Formula & Space group & Method & Result \\
\hline
K2GdF5 & Pnma & r2SCAN & first-neighbor distance r(Gd–F) 2.22 angstrom; first-neighbor distance r(K–F) 2.64 angstrom \\
Nb₂PdSe₄S₂ & No. 12 & r2SCAN+rVV10 & elastic stiffness C44 20.3 GPa; elastic stiffness C55 17.4 GPa; elastic stiffness C66 9.9 GPa; elastic stiffness C15 2.0 GPa; elastic stiffness C25 3.9 GPa; elastic stiffness C35 20.6 GPa \\
La₂Ag₂Zn₁₅ & No. 166 & r2SCAN & unscreened plasma energy of the conduction electrons 3.83 eV; lowest unscreened intraband plasma energy over electric-field directions 3.56 eV; lowest plasmon energy ħω_pl 11.76 eV; localised surface plasmon Q factor (−ε1/ε2) for 633 nm light 0.30; solar-weighted absorptance of an optically thick sample 32 %; VLT (10 nm film) 17 % \\
ordered Hg₀.₂₅Zn₀.₇₅S & No. 215 & r2SCAN & compression modulus 73 GPa \\